Computed values

YZrB4 [Immm]; DFT-r2SCAN; DOS within ~0.2 eV of EF 0.198 states/eV per atom; Drude plasma energy ħω_p averaged over directions 4.978 eV; product of resistivity and electron mean free path, averaged over directions 14.70 10⁻¹⁶ Ω m²
orthorhombic ZnRh2Ru [No. 65]; DFT-HSE06; volume 13.5 Å^3/atom
double perovskite NbLa2LiO6, ε_biax = +1% in the (001) plane, all other strains zero; DFT-r2SCAN; mean NN distance 2.091 angstrom; shortest center-to-vertex distance in the Nb coordination polyhedron 1.989 angstrom; maximum first-shell bond length around niobium 2.003 angstrom
cubic GaZnCoIr [No. 216]; DFT-PBEsol; volume 12.6 Å^3/atom
L10 CdPt; TPSS; DOS within ~0.2 eV of EF 0.280 states/eV per atom; Fermi velocity averaged over the Fermi surface 10.03 10⁵ m/s; Drude plasma energy ħω_p averaged over directions 7.099 eV; ab-plane unscreened plasma frequency 6.558 eV; Drude ħω_p (c-axis component) 8.075 eV; product of resistivity and electron mean free path, averaged over directions 11.04 10⁻¹⁶ Ω m²
tetragonal Ga2CoV [No. 123]; HISS; volume 12.4 Å^3/atom
tetragonal Ir2MnTa [No. 119]; DFT-r2SCAN (remark: not the ground state); total magnetic moment per atom 0.83 μB/atom
monoclinic CdAg2GeSe2Te2 [No. 5], uniaxially strained by -1% along [010]; DFT-PBEsol (remark: doubtful: the gap is so narrow that the bands may be crossed or inverted); computed band gap Eg 0.08 eV
cubic TaGaBa2O6 [No. 225]; DFT-PBEsol; minimum optical phonon frequency ω_min at the Γ point (imaginary modes negative) 125.8 1/cm
orthorhombic Si2S [No. 63], at a pressure of 2 GPa; r²SCAN+rVV10; minimum optical phonon frequency ω_min at the Γ point (imaginary modes negative) 74.53 1/cm
trigonal Ni3IrRu5 [No. 157]; DFT-HSE06; computed band gap Eg 0.00 eV
tetragonal RuZnAs [No. 129]; DFT-PBEsol; E_f -0.20 eV atom⁻¹
ZrTi2Ru [P4/mmm]; DFT-PBEsol; computed band gap Eg 0.00 eV
tetragonal Ni2CaBaSi2 [No. 99]; DFT-PBEsol; ρ(300 K) 33.3 micro-ohm cm
Rb2KIrBr6 [Fm-3m]; rev-vdW-DF2; hole conductivity effective mass (directional harmonic mean) 2.314 m0; G_VRH 8.67 GPa; polycrystalline Young's modulus (Hill) 22.64 GPa; stiffness matrix element C11 48.49 GPa; stiffness matrix element C12 4.93 GPa; stiffness matrix element C44 4.15 GPa
triclinic Hf3Se3S2Te [No. 1]; rev-vdW-DF2 (remark: doubtful: it includes the strain energy of another functional's geometry); E_f -1.38 eV atom⁻¹
rhombohedral ZnMg3Si2S8 [No. 166]; DFT-PBEsol; volume 18.3 Å^3/atom
tetragonal Zn2BeMnO4 [No. 121]; r²SCAN+rVV10; electron band mass 0.27 m0
monoclinic GaCsTe2 [No. 5]; r²SCAN+D3(BJ)-ATM (remark: doubtful: it includes the strain energy of another functional's geometry); E_f -0.83 eV atom⁻¹
monoclinic SnInAu [No. 10]; DFT-PBEsol; DOS within ~0.2 eV of EF 0.369 states/eV per atom; Drude plasma energy ħω_p averaged over directions 6.925 eV; product of resistivity and electron mean free path, averaged over directions 11.43 10⁻¹⁶ Ω m²
orthorhombic Au4K2Rb4BrCl [No. 44]; DFT-r2SCAN; electron band mass 0.38 m0
rhombohedral Ge3Te4 [No. 166]; DFT-r2SCAN (remark: doubtful); DOS within ~0.2 eV of EF 0.484 states/eV per atom
monoclinic Sn2S3Te [No. 12]; HSE06+D3(BJ); E_f -0.45 eV atom⁻¹
orthorhombic AuS2Cl [No. 20], keeping the AuS2Br lattice; HSE06+D3; computed direct gap Eg,dir 1.976 eV